Simulation summary

Task: estimate the PBE result for KTlTiF$_{6}$ (space group P3m1).
Answer: mean electronic relative permittivity 2.649, long-wavelength refractive index (mean over directions) 1.627 and birefringence (extraordinary less ordinary index) -0.034

Q: What does PBEsol give for TiSn$_{3}$O$_{8}$ (space group P3m1)?
A: The mean electronic relative permittivity is 2.608.

Task: estimate the PBEsol result for ordered Mg$_{0.5}$Hg$_{0.5}$Se$_{0.25}$S$_{0.75}$ (space group Fmm2) (remark: doubtful).
Answer: mean electronic relative permittivity 6.869 and long-wavelength refractive index (mean over directions) 2.621

Experimentally, ZnS (F-43m) has an electronic permittivity of 5.14 (zincblende) and a refractive index of 2.37 (sphalerite, at 589 nm). Experimentally, ZnS (wurtzite, P63mc) has a size of the birefringence of 0.02.
Task: estimate the LDA result for zinc blende ZnS (space group F-43m).
Answer: mean electronic relative permittivity 6.123, long-wavelength refractive index (mean over directions) 2.474 and birefringence (extraordinary less ordinary index) 0.000

Task: estimate the PBEsol result for ordered BaTi$_{0.5}$Hf$_{0.5}$O$_{3}$ (space group Fm-3m).
Answer: mean electronic relative permittivity 5.553, long-wavelength refractive index (mean over directions) 2.356 and birefringence (extraordinary less ordinary index) 0.000

Task: estimate the PBEsol result for ordered Na$_{0.5}$Li$_{0.5}$Cl (space group P4/mmm).
Answer: mean electronic relative permittivity 2.770, long-wavelength refractive index (mean over directions) 1.664 and birefringence (extraordinary less ordinary index) 0.000

Q: What does PBE give for ordered Cs$_{0.5}$Rb$_{0.5}$Na$_{2}$BO$_{3}$ (space group Pmm2)?
A: The mean electronic relative permittivity is 2.725 and the long-wavelength refractive index (mean over directions) is 1.651.

Q: What does PBEsol give for LaLuTaNbO$_{8}$ (space group P2)?
A: The mean electronic relative permittivity is 4.948 and the long-wavelength refractive index (mean over directions) is 2.224.